[r2SCAN+rVV10] AgCuZnSiTe4 [I-4], (103) face: surface energy = 0.48 J/m2
[r2SCAN+rVV10] SrPtSi2 [Cmcm], (111) face: surface energy = 1.18 J/m2
[DFT (r2SCAN)] Cu9Al27As18Se17S [Pmm2], (001) face: surface energy = 0.56 J/m2
[r2SCAN+rVV10] C15 KBi2, (331) face: surface energy = 0.34 J/m2